## aqueous reaction of HF$_{2}$⁻ with [In(OH)$_{3}$-OSi(OH)$_{3}$]⁻ (a cluster representing a silicate of In) that breaks the In–O bond, 1 M etchant, 3 more waters treated explicitly, bond from the metal to the incoming group forms first
LC-ωPBE-D3(BJ)/SMD//B3LYP-D4 results
remark: this method missed its lab check; the change with temperature is unreliable; continuum solvation is poor at so high a charge; the metal has fewer neighbors than in many solids, so may react far more easily than its film; the metal may hold too few waters; ωB97M-V's barriers on metals are below measured ones; forms with a further bridge, which can be much lower, were left out
log10 of the Eyring rate per bond in s⁻¹ (80 °C, 1 mol/L of etchant): 9.5

## reaction GeH$_{2}$(SiH$_{3}$)-H + F⁻ (Ge-H cleavage, aqueous, SiGe cluster model), with 3 extra water molecules treated explicitly, 1 mol L⁻¹ etchant, direct pathway involving no adduct
DLPNO-CCSD(T)/CBS//B3LYP-D4 plus ωB97M-V/SMD solvation results
remark: this method missed its lab check; the change with temperature is unreliable; ωB97M-V's barriers for Ge and SiGe are far above those from measured etch rates
log10 of the Eyring rate per bond in s⁻¹ (80 °C, 1 mol/L of etchant): -16.0

## W–O bond breaking mediated by two HF in the WO$_{3}$ model compound WO$_{2}$(OH)-OWO$_{2}$OH in water, via initial addition of the incoming ligand to the metal, 1 M etchant as a preformed complex, 3 added explicit waters
r²SCAN-D4/SMD//B3LYP-D4 results
remark: this method missed its lab check; the change with temperature is unreliable; the metal has fewer neighbors than in many solids, so may react far more easily than its film; the metal may hold too few waters; ωB97M-V's barriers on metals are below measured ones; forms with a further bridge, which can be much lower, were left out
log10 of the Eyring rate per bond in s⁻¹ (80 °C, 1 mol/L of preassociated etchant): 5.3

## the aqueous cleavage of the Si-O bond of Si(CH2NH2)(OH)2-OSiH3 (a cluster model of a low-k film or a silane's monolayer) by water, 3 further explicit waters, in pure water, associative path
ωB97M-V/C-PCM//B3LYP-D4 results
remark: this method missed its lab check; the change with temperature is unreliable
log10 of the Eyring rate per bond in s⁻¹ (80 °C, in pure water): 3.7
log10 of the Eyring rate per bond in s⁻¹ (160 °C, in pure water): 3.7